Computed values

| crystal | symmetry | system | functional | remark | E_f [eV] |
|---|---|---|---|---|---|
| AgAu3Sn | C2/c | neutral tin monovacancy, relative to the pure elements, supercell of 30 atoms | DFT-PBEsol | - | 1.13 |
| NiCu3 | C2/m | neutral Cu vacancy (site 2 of 3), 32-atom cell, Ni-rich | r2SCAN+rVV10 | - | 1.52 |
| UNI | - | neutral uranium monovacancy in a sheet, relative to the pure elements, supercell of 24 atoms | PET-OMat-S (machine-learned potential) | - | 3.61 |
| FePtPdNi | I-4m2 | neutral Ni-on-Pd antisite, 32-atom cell, from the pure elements | DFT-r2SCAN | - | 0.04 |
| ordered Hf0.5Ti0.5S1.25Se0.75 | Pm | neutral sulfur monovacancy (site 4 of 5), relative to the pure elements, supercell of 24 atoms | DFT-r2SCAN | doubtful: it includes the strain energy of another functional's geometry | 3.79 |
| Ca2ScPd4Ge3 | P-4m2 | neutral nitrogen interstitial, relative to the pure elements, supercell of 30 atoms | DFT-HSE06 | doubtful: it includes the strain energy of another functional's geometry | 0.19 |
| TiWRh3Co3 | P-4m2 | neutral tungsten-on-rhodium antisite defect (next to 4 Co, 4 Rh and 4 Ti), relative to the pure elements, supercell of 32 atoms | WC | doubtful: it includes the strain energy of another functional's geometry | 1.61 |
| Cu7Zn | Fm-3m | neutral zinc-on-copper antisite defect (next to 10 Cu and 2 Zn), Cu-rich case, periodic cell with 32 atoms | PET-OMat-S (machine-learned potential) | - | 0.11 |
| ordered Cd0.125Zn0.875S0.875Se0.125 | Pm | neutral native sulfur interstitial, relative to the pure elements, supercell of 32 atoms | DFT-r2SCAN | - | 2.02 |
| Co6Ga5Al | Cmmm | neutral Ga vacancy (site 2 of 3), 36-atom cell, from the pure elements | GAM | doubtful: it includes the strain energy of another functional's geometry | 3.50 |
| TiV4Cr | C2/m | neutral C interstitial, 24-atom cell, from the pure elements | DFT-PBEsol | - | -1.34 |
| Pt12AgZn3 | P4/mmm | neutral zinc monovacancy (site 2 of 2), relative to the pure elements, supercell of 32 atoms | SevenNet-l3i5 (machine-learned potential) | - | 1.98 |
| CaGeO3 | R-3 | neutral germanium monovacancy, relative to the pure elements, supercell of 40 atoms | DFT-PBEsol | doubtful | 11.17 |
| TaW5Mo2 | I4/mmm | neutral W vacancy (next to 8 W), 32-atom cell, from the pure elements | DFT-HSE06 | doubtful: it includes the strain energy of another functional's geometry | 5.05 |
| YZrZn4 | F-43m | neutral zinc monovacancy, relative to the pure elements, supercell of 24 atoms | DFT (LDA) | doubtful: it includes the strain energy of another functional's geometry | 1.84 |
| YScAg4 | Cmmm | neutral scandium-on-silver antisite defect (next to 5 Ag, 3 Sc and 2 Y), relative to the pure elements, supercell of 36 atoms | DFT-HSE06 | doubtful: it includes the strain energy of another functional's geometry | 1.34 |